* gas-phase reaction cyclo[C(CH2CH3)(SiH3)CHCHCHCH] → cyclo[C(CHCH3)CHCHCHCH] + SiH4: r2SCAN+rVV10//PBE0-D3(BJ) (remark: the same calculation in ωB97M-V missed its lab check on main-group barriers) transition-state enthalpy relative to reactants at 298 K, one step 261.7 kJ/mol
* gas-phase reaction ZnMe(OiPr) → ZnHMe + Me2CO: r2SCAN-D4//PBE0-D3(BJ) (remark: not checked against measurements) HTS − H_reactants at 298 K, single step 119.6 kJ/mol
* gas-phase reaction ZrCl3(NHMe) → ZrHCl3 + HN=CH2: CCSD(T)//PBE0-D3(BJ) (remark: not checked against measurements; the saddle lies below the separated products) HTS − H_reactants at 298 K, single step 181.8 kJ/mol
* gas-phase reaction Al(dmap)(CH3)2 → Al(CH3N(CH3)CHCH(CH3)O)(CH3) + CH4, dmap: 1-dimethylamino-2-propoxide: ωB97M-V//PBE0-D3(BJ) (remark: this method missed its lab check on main-group barriers) transition-state enthalpy relative to reactants at 298 K, one step 262.3 kJ/mol
* gas-phase reaction B(NEt2)3 → BH(NEt2)2 + EtN=CHMe: ωB97M-V//PBE0-D3(BJ) (remark: not checked against measurements) HTS − H_reactants at 298 K, single step 278.4 kJ/mol, Gibbs activation energy of the one-step reaction at 298 K and 1 bar 273 kJ/mol, Gibbs activation energy of the one-step reaction at 500 K and 1 bar 269 kJ/mol, Gibbs activation energy of the one-step reaction at 700 K and 1 bar 265 kJ/mol
* the gas-phase oxidative addition Rh(EtCp) + NH3 → RhH(EtCp)(NH2): PW6B95-D3(BJ)//ωB97X-D3(BJ) (remark: the same calculation in ωB97M-V missed its lab check on activation energies) ΔH‡ (298 K, triplet path, vs. separated reactants) 17.4 kJ/mol
* abstraction reaction AlCl3 + SiH3 → AlCl2 + SiH3Cl in the gas phase: CCSD(T)//ωB97X-D3(BJ) (remark: the same calculation in ωB97M-V missed its lab check on activation energies; the saddle lies below the separated products) enthalpic barrier at 298 K from infinitely separated reactants along the doublet reaction path 31.0 kJ/mol
* gas-phase reaction Si(CH3)2(N(CH3)2)2 + cyclo[NHSiH2NHSiH2] → Si(CH3)2(N(CH3)2)(NHSiH2NHSiH2N(CH3)2), second reactant: a molecular model of a silazane ring of two Si; surface modeled: silicon nitride: ωB97M-V//ωB97X-D3(BJ) (remark: not checked against measurements; a structure keeps a stray imaginary mode) singlet TS enthalpy relative to isolated reactants (T = 298 K) 40.2 kJ/mol
* the gas-phase reaction SiCl3(NEtMe) → SiHCl3 + MeN=CHMe: r2SCAN-D4//PBE0-D3(BJ) (remark: not checked against measurements) HTS − H_reactants at 298 K, single step 264.1 kJ/mol
* reaction ScCl3(g) + Si2H6(g) → Sc(SiH3)Cl2(g) + SiH3Cl(g): PBE0-D3(BJ)//ωB97X-D3(BJ) (remark: not checked against measurements; the saddle lies below the separated products) singlet TS enthalpy relative to isolated reactants (T = 298 K) 82.0 kJ/mol
* the gas-phase reaction CoCp2 → Co + [CH]1[CH][CH][CH]([CH]2[CH][CH][CH][CH]2)[CH]1: r2SCAN+rVV10//PBE0-D3(BJ) (remark: the same calculation in ωB97M-V missed its lab check on main-group barriers; the saddle lies below the separated products; a ground state's spin is unsure; a bond opens before this saddle, over an unknown barrier; the products need a change of spin) transition-state enthalpy relative to reactants at 298 K, one step 268.4 kJ/mol
* gas-phase reaction HfCpCl3 + C6H5OH → Hf(OC6H5)Cl3 + CpH, second reactant: a molecular model of a phenolic hydroxyl; surface modeled: an oxidised carbon mask, or a resist: PBE0-D3(BJ)//ωB97X-D3(BJ) (remark: not checked against measurements) singlet TS enthalpy relative to isolated reactants (T = 298 K) 71.3 kJ/mol
* gas-phase reaction GaEt → GaH + C2H4: ωB97M-V//PBE0-D3(BJ) (remark: this method missed its lab check; the saddle lies below the separated products) HTS − H_reactants at 298 K, single step 98.4 kJ/mol, Gibbs activation energy of the one-step reaction at 298 K and 1 bar 102 kJ/mol, Gibbs activation energy of the one-step reaction at 500 K and 1 bar 105 kJ/mol, Gibbs activation energy of the one-step reaction at 700 K and 1 bar 107 kJ/mol
* gas-phase reaction AlCl2(StBu) → AlCl2(SH) + Me2C=CH2: CCSD(T)//PBE0-D3(BJ) (remark: not checked against measurements) HTS − H_reactants at 298 K, single step 214.5 kJ/mol
* gas-phase reaction BEt3 + HF → BEt2F + C2H6: CCSD(T)//PBE0-D3(BJ) (remark: not checked against measurements; the barrier from the reactants' complex may be much higher) one-step activation enthalpy at 298 K relative to the separated reactants 80.6 kJ/mol
* gas-phase reaction Ir(Me-amd)(chd) + H2 → IrH(chd) + HMe-amd, Me-amd: N,N'-dimethylacetamidinato, chd: 1,3-cyclohexadiene: PBE0-D3(BJ) (remark: not checked against measurements; the saddle lies below the separated products; oxidative addition wasn't searched) one-step activation enthalpy at 298 K relative to the separated reactants 42.1 kJ/mol, entropic term ΔS‡ of the one-step barrier at 298 K and 1 bar, measured from separated reactants -128 J/(mol K)
* gas-phase reaction BHCl2 → BCl + HCl: rev-vdW-DF2//PBE0-D3(BJ) (remark: the same calculation in ωB97M-V missed its lab check on main-group barriers; the saddle lies below the separated products) transition-state enthalpy relative to reactants at 298 K, one step 322.8 kJ/mol
* protonolysis reaction WCl5(g) + HI(g) → WCl4I(g) + HCl(g): PBE0-D3(BJ)//ωB97X-D3(BJ) (remark: the same calculation in ωB97M-V missed its lab check on activation energies; strong spin-orbit coupling is left out) enthalpic barrier at 298 K from infinitely separated reactants along the doublet reaction path 1.6 kJ/mol
* the gas-phase reaction SiH3Et → SiH4 + C2H4: PBE0-D3(BJ) (remark: not checked against measurements) HTS − H_reactants at 298 K, single step 319.9 kJ/mol, single-step entropy of the transition state relative to the reactants at 298 K and 1 bar -14 J/(mol K)
* gas-phase reaction GeMe3(StBu) → GeMe3(SH) + Me2C=CH2: ωB97M-V//PBE0-D3(BJ) (remark: not checked against measurements) HTS − H_reactants at 298 K, single step 241.7 kJ/mol, Gibbs activation energy of the one-step reaction at 298 K and 1 bar 235 kJ/mol, Gibbs activation energy of the one-step reaction at 500 K and 1 bar 232 kJ/mol, Gibbs activation energy of the one-step reaction at 700 K and 1 bar 230 kJ/mol
* gas-phase reaction HfMe4 + H2S → HfMe3(SH) + CH4: r2SCAN-D4//PBE0-D3(BJ) (remark: not checked against measurements; the barrier from the reactants' complex may be much higher) one-step activation enthalpy at 298 K relative to the separated reactants 10.1 kJ/mol
* gas-phase reaction AlEt2Cl + HF → AlEtFCl + C2H6: CCSD(T)//PBE0-D3(BJ) (remark: not checked against measurements; the reactants first form a complex; the barrier from the reactants' complex may be much higher) one-step activation enthalpy at 298 K relative to the separated reactants -16.5 kJ/mol
* the gas-phase oxidative addition CoCp(CO) + H2O → CoHCp(OH)(CO): r2SCAN-D4//ωB97X-D3(BJ) (remark: the same calculation in ωB97M-V missed its lab check on activation energies) singlet TS enthalpy relative to isolated reactants (T = 298 K) 46.4 kJ/mol
* gas-phase reaction WF6 + cyclo[CH2SiH2CH2SiH2] → W(CH2SiH2CH2SiH2F)F5, second reactant: a molecular model of a carbosilane ring of two Si; surface modeled: a low-k organosilicate: PBE0-D3(BJ)//ωB97X-D3(BJ) (remark: not checked against measurements) singlet TS enthalpy relative to isolated reactants (T = 298 K) 147.1 kJ/mol